{"compound": "Ti3CrN4", "space_group": "P4/mmm", "system": "substitutional B on the N site (next to 6 Ti), sublattice concentration 1/16", "method": "DFT-PBEsol", "DOS near EF (about ±0.4 eV) [states/eV per atom]": 0.426, "spin polarisation of the electronic states near the Fermi level [%]": 10.86, "total spin magnetic moment of the cell [μB]": 8.614, "largest atomic spin magnetic moment [μB]": 1.903}
{"compound": "W4Ni3", "space_group": "Fmm2", "method": "DFT-r2SCAN", "DOS near EF (about ±0.4 eV) [states/eV per atom]": 0.768}
{"compound": "KSc3VP4", "space_group": "P-43m", "method": "revPBE", "remark": "doubtful", "DOS near EF (about ±0.4 eV) [states/eV per atom]": 0.921}
{"compound": "ordered Si1.5Ge0.5C", "space_group": "I-4m2", "system": "substitutional Ga on the Si site (next to 4 C), sublattice concentration 1/15", "method": "DFT-PBEsol", "DOS near EF (about ±0.4 eV) [states/eV per atom]": 0.182}
{"compound": "RuNiSi4", "space_group": "P4/mmm", "system": "substitutional Mn on the Ru site, sublattice concentration 1/4", "method": "vdW-DF-cx", "DOS near EF (about ±0.4 eV) [states/eV per atom]": 0.428, "spin polarisation of the electronic states near the Fermi level [%]": -9.85, "total spin magnetic moment of the cell [μB]": 1.01, "largest atomic spin magnetic moment [μB]": 0.932}
{"compound": "ZrNi5", "space_group": "F-43m", "system": "neutral vacancy on the Ni sublattice (6-fold site), 24-atom supercell", "method": "DFT-PBE", "remark": "doubtful", "DOS near EF (about ±0.4 eV) [states/eV per atom]": 1.174, "spin polarisation of the electronic states near the Fermi level [%]": -28.19}
{"compound": "Ti2CN", "space_group": "Pmmn", "system": "neutral C vacancy, 32-atom cell", "method": "DFT-PBEsol", "DOS near EF (about ±0.4 eV) [states/eV per atom]": 0.312}
{"compound": "YCl", "system": "ultrathin sheet", "method": "DFT-PBEsol", "DOS near EF (about ±0.4 eV) [states/eV per atom]": 1.095}
{"compound": "TaSnS3Se", "space_group": "Pm", "method": "r2SCAN+rVV10", "DOS near EF (about ±0.4 eV) [states/eV per atom]": 0.309}
{"compound": "Ga2PSb", "space_group": "P3m1", "system": "Pb substituting for Ga (next to 3 P and 1 Sb), 1 in 18", "method": "DFT-r2SCAN", "DOS near EF (about ±0.4 eV) [states/eV per atom]": 0.111}
{"compound": "ordered InP0.5Sb0.5", "space_group": "R3m", "system": "neutral vacancy on the P sublattice, 28-atom supercell", "method": "DFT-PBEsol", "DOS near EF (about ±0.4 eV) [states/eV per atom]": 0.283}
{"compound": "Pt2Si3", "space_group": "P6_3/mmc", "method": "DFT-PBE", "DOS near EF (about ±0.4 eV) [states/eV per atom]": 0.266}
{"compound": "Mo2GaC MAX phase", "space_group": "P6_3/mmc", "system": "substitutional Sn on the Ga site, ε_biaxial = +1.2%, strain plane (0001) in the ordered-cell basis, Sn doping level 25%", "method": "DFT-PBEsol", "DOS near EF (about ±0.4 eV) [states/eV per atom]": 0.599}
{"compound": "4H-Ag", "space_group": "P6_3/mmc", "method": "BLYP", "remark": "doubtful", "DOS near EF (about ±0.4 eV) [states/eV per atom]": 0.281}
{"compound": "Cu", "space_group": "Fm-3m", "system": "substitutional Ag dopant, sublattice concentration 1/27", "method": "DFT-PBE", "DOS near EF (about ±0.4 eV) [states/eV per atom]": 0.281}
{"compound": "Ge3Si2C", "space_group": "P3m1", "system": "substitutional Ga on the Si site (site 1 of 2), sublattice concentration 1/8", "method": "DFT-PBEsol", "DOS near EF (about ±0.4 eV) [states/eV per atom]": 0.123}
{"compound": "LaRu3Si2", "space_group": "P6/mmm", "system": "substitutional Sb on the Si site, Sb doping level: 8.33%", "method": "DFT-PBEsol", "DOS near EF (about ±0.4 eV) [states/eV per atom]": 0.754}
{"compound": "Ta3Ti", "space_group": "Fm-3m", "method": "DFT-PBEsol", "DOS near EF (about ±0.4 eV) [states/eV per atom]": 1.602}
{"compound": "ordered W0.5Mo0.5N", "space_group": "Pmn2_1", "system": "substitutional O on the N site (next to 5 Mo and 1 W), O doping level: 12.5%", "method": "DFT-PBE", "DOS near EF (about ±0.4 eV) [states/eV per atom]": 0.454}
{"compound": "ordered W0.125Mo0.875N", "space_group": "P2/m", "system": "substitutional O on the N site (site 4 of 4), O doping level: 12.5%", "method": "DFT-PBE", "DOS near EF (about ±0.4 eV) [states/eV per atom]": 0.503}
{"compound": "MgGa3", "space_group": "P6_3/mmc", "method": "DFT-PBEsol", "remark": "doubtful", "DOS near EF (about ±0.4 eV) [states/eV per atom]": 0.402}
{"compound": "PbSi2Ge3", "space_group": "Imm2", "method": "DFT-PBEsol", "DOS near EF (about ±0.4 eV) [states/eV per atom]": 0.107}
{"compound": "AuAg", "space_group": "R-3m", "system": "neutral vacancy on the Ag sublattice, 32-atom supercell", "method": "DFT (LDA)", "DOS near EF (about ±0.4 eV) [states/eV per atom]": 0.275}
{"compound": "TiMoAl10", "space_group": "R-3", "system": "substitutional Sn on the Al site (next to 9 Al and 3 Ti), sublattice concentration 1/40", "method": "BLYP", "DOS near EF (about ±0.4 eV) [states/eV per atom]": 0.385}
{"compound": "TaNb2C3", "space_group": "P-3m1", "system": "neutral vacancy on the C sublattice (next to 3 Nb and 3 Ta), 24-atom supercell", "method": "DFT-PBE", "DOS near EF (about ±0.4 eV) [states/eV per atom]": 0.382}
{"compound": "Hf3Ru3As2P", "space_group": "P3", "system": "substitutional Sb on the As site (next to 3 Hf and 6 Ru), sublattice concentration 1/6", "method": "DFT-PBEsol", "DOS near EF (about ±0.4 eV) [states/eV per atom]": 0.479}
{"compound": "In2Ga4AsSb5", "space_group": "Pm", "system": "substitutional Sn on the In site (next to 4 Sb), sublattice concentration 1/4", "method": "DFT-r2SCAN", "DOS near EF (about ±0.4 eV) [states/eV per atom]": 0.128}
{"compound": "KNi2In9", "space_group": "P6/mmm", "method": "DFT (LDA)", "DOS near EF (about ±0.4 eV) [states/eV per atom]": 0.332}
{"compound": "TiNbCN", "space_group": "I-4m2", "system": "neutral vacancy on the N sublattice (next to 2 Nb and 4 Ti), 32-atom supercell", "method": "PBE+D2", "DOS near EF (about ±0.4 eV) [states/eV per atom]": 0.358}
{"compound": "rock-salt ZrN", "method": "DFT (LDA)", "DOS near EF (about ±0.4 eV) [states/eV per atom]": 0.314}
{"compound": "NbWS2Te2", "space_group": "P-6m2", "system": "substitutional P on the S site, P doping level: 25%", "method": "LDA (VWN)", "DOS near EF (about ±0.4 eV) [states/eV per atom]": 0.685}
{"compound": "C15 HfZn2", "space_group": "Fd-3m", "method": "rSCAN", "DOS near EF (about ±0.4 eV) [states/eV per atom]": 0.876}